First-principles data

crystal; symmetry; functional; result
CsFeO2; Cmce; r2SCAN+U; volume 19.8 Å³/atom
Cu2GeSb2S6; #121; hybrid DFT (HSE06); "computed least direct gap 1.95 eV; computed band gap with spin-orbit coupling 1.65 eV"
Ga2AlAs3; #44; DFT (r2SCAN); bulk modulus 74 GPa
IrO3; #136; r2SCAN+rVV10; computed band gap 0.00 eV